Calculated properties

LiH2N, neutral Li vacancy in a sheet, 48-atom cell | r²SCAN (remark: doubtful) | net spin moment of the cell 1 μB
Sc<sub>5</sub>NCl<sub>8</sub> (C2/m), neutral missing Sc atom (6-fold site), 28-atom cell | r²SCAN (remark: doubtful: the moment doesn't fit the electron count, so bands are partly filled on this k-mesh) | net spin moment of the cell 1.667 μB | largest spin moment on one atom 0.133 μB
PdTeO<sub>3</sub> (P2<sub>1</sub>/m), H-on-O substitution (3-fold site), 1 in 18 | TASK | net spin moment of the cell 0.998 μB | largest spin moment on one atom 0.372 μB
Mo<sub>2</sub>V<sub>2</sub>S<sub>3</sub>Se<sub>5</sub> (Pm), Bi-on-vanadium substitution (site 2 of 2), 1 in 4 | HSE06+D3(BJ) (remark: doubtful) | net spin moment of the cell 2.502 μB
AgNCO (P2<sub>1</sub>/m), Ge-on-Ag substitution, 1 in 8 | r2SCAN+rVV10 | net spin moment of the cell 1 μB | largest spin moment on one atom 0.132 μB
GaAlS<sub>3</sub> (Pnma), neutral missing Al atom, 40-atom cell | r²SCAN (remark: doubtful: the cell, or its vacuum, may be too small for this result) | net spin moment of the cell 1 μB | largest spin moment on one atom 0.166 μB
2H-YCuO2 (P63/mmc), Sb substituting for Cu, 1 in 8 | r²SCAN (remark: doubtful: the moment doesn't fit the electron count, so bands are partly filled on this k-mesh) | net spin moment of the cell 1 μB | largest spin moment on one atom 0.148 μB
Cs<sub>2</sub>TiF<sub>6</sub> (Fm-3m), Sb-on-Ti substitution, 1 in 4 | r²SCAN | net spin moment of the cell 1 μB | largest spin moment on one atom 0.225 μB
ZrVAt<sub>6</sub> (P-31m), neutral interstitial Zr, 24-atom cell | r2SCAN+D3(BJ) | net spin moment of the cell 9.001 μB | largest spin moment on one atom 2.560 μB
chalcopyrite CuBS<sub>2</sub>, Se-on-B substitution, 1 in 10 | optB88-vdW | net spin moment of the cell 1 μB | largest spin moment on one atom 0.230 μB
NaSr<sub>4</sub>B<sub>3</sub>N<sub>6</sub> (Im-3m), neutral antisite B on the N sublattice, 28-atom cell | optB88-vdW | net spin moment of the cell 2 μB | largest spin moment on one atom 0.474 μB
Cd<sub>6</sub>S<sub>2</sub>Se<sub>3</sub>Te (P3m1), Mg-on-Cd substitution (site 3 of 6), 1 in 24 | r²SCAN | net spin moment of the cell 0.000 μB | largest spin moment on one atom 0.000 μB
NiCu5Al4 (P3m1), Si substituting for Al (site 1 of 4), 25% Si | WC (remark: doubtful) | net spin moment of the cell 0.000 μB | largest spin moment on one atom 0.000 μB
cubic BaSnO<sub>3</sub>, Cu-on-Sn substitution, 1 in 7 | r²SCAN | net spin moment of the cell 1 μB | largest spin moment on one atom 0.714 μB
Y2Sc2GaN5 (R3m), neutral Sc vacancy (site 2 of 2), 30-atom cell | r2SCAN+D3(BJ) (remark: doubtful: the moment doesn't fit the electron count, so bands are partly filled on this k-mesh) | net spin moment of the cell 2.333 μB | largest spin moment on one atom 0.354 μB
KZnSb (P-6m2), Li substituting for Zn, 1 in 8 | r²SCAN (remark: doubtful: the moment doesn't fit the electron count, so bands are partly filled on this k-mesh) | net spin moment of the cell 0.515 μB | largest spin moment on one atom 0.040 μB